DFT results

orthorhombic K$_{2}$O$_{2}$ (Cmce) by r2SCAN, averaged at 300 K -> mean hole effective mass m$_{h}$* 8.22 m_e
monoclinic Hg$_{3}$Ta$_{2}$F$_{12}$ (C2/m) by HSE06 -> volume per atom 25.3 A^3/atom
orthorhombic ZnSi$_{2}$O$_{5}$ (Cccm) by r2SCAN -> formation energy from the elements -2.65 eV per atom
trigonal KGeIO$_{6}$ (P312) by HSE06+D3 -> total magnetic moment per atom 0.00 μB/atom
trigonal La$_{2}$O$_{2}$Se (P-3m1) by r2SCAN -> total magnetic moment per atom 0.00 μB/atom
hexagonal SrInSn (P6$_{3}$mc) by PBE -> theoretical density 5.37 g/cm3, energy above the lowest-energy combination of other phases 34 meV per atom, crystal binding energy relative to isolated atoms 2.84 eV per atom, DOS(E$_{F}$) 0.28 per eV per atom
tetragonal SrCd$_{4}$O$_{5}$ (I4/m) by Boltzmann equation in r2SCAN -> proportion of κ$_{L}$ due to wave-like phonon tunnelling at 300 K (Boltzmann equation, r2SCAN) 10 %, average lattice thermal conductivity at 300 K from the Boltzmann transport equation with r2SCAN 4.69 W m-1 K-1, κ$_{ph}$ anisotropy (most conductive over least conductive direction) at T = 300 K in r2SCAN 1.2, r2SCAN phonon thermal conductivity κ$_{ph}$ in the direction of poorest heat conduction at 300 K 4.21 W m-1 K-1, mean phonon Γ/ω (r2SCAN, 300 K) 6.2 %
monoclinic LiLa$_{2}$PO$_{6}$ (C2) by a learned potential, harmonic, on a structure that the potential relaxed and DFT didn't -> wavenumber of the lowest-lying q = 0 optical phonon computed with an ML potential (negative for an unstable mode) 66 1/cm, MLIP highest zone-center phonon frequency without the non-analytical correction 1086 1/cm, MLIP-predicted frequency of the softest cell-doubling mode (negative for an unstable mode) 33 1/cm, most negative phonon frequency (MLIP, 0 if no imaginary modes) 0 1/cm, upper limit of the phonon spectrum predicted by an ML potential 1152 1/cm, first moment of the normalised phonon DOS from a machine-learned potential 421 1/cm